DFT results

Q: What does r2SCAN give for La3Ag4In7 (C2/m)?
A: The states at the Fermi level is 0.44 per eV per atom.

Q: What does r2SCAN give for CuAu2Al2 (Pmmn)?
A: The states at the Fermi level is 0.31 per eV per atom.

Task: estimate the r2SCAN result for CrTh₂N₃ (Immm, no. 71).
Answer: states at the Fermi level 0.12 per eV per atom

Q: What does r2SCAN give for CaPd6Zn5 (Cmmm)?
A: The states at the Fermi level is 0.23 per eV per atom.